Task: estimate the ωB97X-D3(BJ) result for the transition state of the gas-phase silylation Ir(EtCp)(CO)2 + SiH4 → Ir(SiH3)(CO)2 + EtCpH (singlet path, step 1 of 2; EtCpH: 1-ethylcyclopentadiene).
Answer: distance between the Ir and C atoms whose bond is broken in the reaction 2.13 angstrom, Mayer bond index of the Ir-C bond that the reaction cleaves 1.67, distance between the H and Si atoms whose bond is broken in the reaction 1.55 angstrom, Mayer bond index of the H-Si bond that the reaction cleaves 0.77, Ir–Si separation for the bond created by the reaction 2.78 angstrom and Mayer bond index of the Ir-Si bond that the reaction creates 0.25

Q: What does ωB97X-D3(BJ) give for the product complex of the gas-phase protolysis Ir(EtCp)(CO)2 + HI → IrI(CO)2 + EtCpH (singlet; EtCpH: 1-ethylcyclopentadiene)?
A: The distance between the Ir and C atoms whose bond is broken in the reaction is 2.15 angstrom, the Mayer bond index of the Ir-C bond that the reaction cleaves is 2.19, the distance between the H and I atoms whose bond is broken in the reaction is 2.99 angstrom, the Mayer bond index of the H-I bond that the reaction cleaves is 0.00, the Ir–I separation for the bond created by the reaction is 2.68 angstrom and the Mayer bond index of the Ir-I bond that the reaction creates is 0.72.